First-principles data

[r2SCAN with HSE06 band edges] NiSi contact to Si(110), with Al segregated at the interface (remark: this method failed its lab check): φBn = 0.47 eV, φBp = 0.65 eV
[r2SCAN+rVV10 with HSE06 band edges] monolayer MoSSe (Se side down) on NiTe2 (remark: this method failed a lab check: a barrier's change between two contacts, against spectra): φBn = 0.95 eV, φBp = 0.998 eV
[r2SCAN with HSE06 band edges] PdSb contact to AlGaSb₂(001) (remark: this method failed its lab check): φBn = 0.48 eV, φBp = 0.37 eV
[r2SCAN with HSE06 band edges] Pt₃Te₄ contact to Si(111) (remark: this method failed its lab check): φBn = 0.79 eV, φBp = 0.33 eV
[r2SCAN+rVV10] MgB₇(011) covered by Ba₂HfS₄(110): interfacial work of separation = 1.39 J/m², shortest interatomic distance across the interface = 1.94 Å, interface dipole barrier = -0.94 eV
[a dielectric-dependent hybrid + SOC] SrHfO₃–K₀.₅Ag₀.₅NbO₃ heterointerface, coherently strained to (001)-oriented SrSnO₃ (remark: this method failed a lab check: barrier for electrons): conduction band offset Ec(K₀.₅Ag₀.₅NbO₃) − Ec(SrHfO₃) = -2.871 eV
[HSE06 + SOC] GaAs–In₀.₅Ga₀.₅As₀.₁₈₇₅P₀.₈₁₂₅ heterointerface, coherently strained to (001)-oriented GaAs: conduction band offset Ec(In₀.₅Ga₀.₅As₀.₁₈₇₅P₀.₈₁₂₅) − Ec(GaAs) = 0.071 eV, valence band offset Ev(GaAs) − Ev(In₀.₅Ga₀.₅As₀.₁₈₇₅P₀.₈₁₂₅) = 0.319 eV, calculated band gap of GaAs = 1.304 eV, calculated band gap of In₀.₅Ga₀.₅As₀.₁₈₇₅P₀.₈₁₂₅ = 1.694 eV
[r2SCAN+rVV10] Co(0001)/ScN(001) interface (remark: this method failed its lab check): interfacial work of separation = 1.80 J/m², work of adhesion (capped at twice the metal surface energy) = 1.80 J/m², contact angle = 107 degrees